Calculated properties

At the GGA-PBEsol level, the neutral phosphorus vacancy (site 3 of 4) in ordered InP0.875As0.125 (space group Pmmm, no. 47) (32-atom supercell, elemental reference states) shows a formation energy of 0.1 eV.
According to GAM, a neutral In vacancy (4-fold site) in RbIn4 (space group I4/mmm) (25-atom cell, In-rich) (remark: doubtful: it includes the strain energy of another functional's geometry) has a formation energy of 0.4 eV.